First-principles data

Y2Pd14B5 (space group I4_1/amd) by r²SCAN => volume-normalised absorption cross-section of a small spherical particle in water over 400–700 nm 16 μm²/μm³, volume-normalised absorption cross-section of a small spherical particle in water over 700–1350 nm 5.2 μm²/μm³
ordered Ba0.5Sr0.5Pd (space group Pmc2_1) by r²SCAN => volume-normalised absorption cross-section of a small spherical particle in water over 400–700 nm 21 μm²/μm³, volume-normalised absorption cross-section of a small spherical particle in water over 700–1350 nm 6.8 μm²/μm³
Cd2OSe (space group Cmc2_1) by r²SCAN => volume-normalised absorption cross-section of a small spherical particle in water over 400–700 nm 4.6 μm²/μm³, volume-normalised absorption cross-section of a small spherical particle in water over 700–1350 nm 2.1 μm²/μm³
HfRhCu4 (space group F-43m) by r²SCAN => volume-normalised absorption cross-section of a small spherical particle in water over 400–700 nm 13 μm²/μm³, volume-normalised absorption cross-section of a small spherical particle in water over 700–1350 nm 5.5 μm²/μm³
Sc5MgIr6 (space group Immm) by r²SCAN => volume-normalised absorption cross-section of a small spherical particle in water over 400–700 nm 23 μm²/μm³, volume-normalised absorption cross-section of a small spherical particle in water over 700–1350 nm 3.9 μm²/μm³
Sc6Zn2ON (space group Fm-3m) by r²SCAN => volume-normalised absorption cross-section of a small spherical particle in water over 400–700 nm 17 μm²/μm³, volume-normalised absorption cross-section of a small spherical particle in water over 700–1350 nm 3.9 μm²/μm³
SrNi2B2 (space group Cmcm) by r²SCAN => volume-normalised absorption cross-section of a small spherical particle in water over 400–700 nm 13 μm²/μm³, volume-normalised absorption cross-section of a small spherical particle in water over 700–1350 nm 8.4 μm²/μm³
CsNiS (space group C2/m) by r2SCAN+rVV10 => volume-normalised absorption cross-section of a small spherical particle in water over 400–700 nm 11 μm²/μm³, volume-normalised absorption cross-section of a small spherical particle in water over 700–1350 nm 11 μm²/μm³
NiPt4Al (space group Cmmm) by r²SCAN => volume-normalised absorption cross-section of a small spherical particle in water over 400–700 nm 14 μm²/μm³, volume-normalised absorption cross-section of a small spherical particle in water over 700–1350 nm 3.3 μm²/μm³
Ba2Cu3AgAs4 (space group P-4m2) by r²SCAN => volume-normalised absorption cross-section of a small spherical particle in water over 400–700 nm 14 μm²/μm³, volume-normalised absorption cross-section of a small spherical particle in water over 700–1350 nm 12 μm²/μm³
Sc2PtSn (space group P4/mmm) by r²SCAN => volume-normalised absorption cross-section of a small spherical particle in water over 400–700 nm 17 μm²/μm³, volume-normalised absorption cross-section of a small spherical particle in water over 700–1350 nm 4.9 μm²/μm³
Ti4W2Si3C3 (space group C2/c) by r²SCAN => volume-normalised absorption cross-section of a small spherical particle in water over 400–700 nm 14 μm²/μm³, volume-normalised absorption cross-section of a small spherical particle in water over 700–1350 nm 6.4 μm²/μm³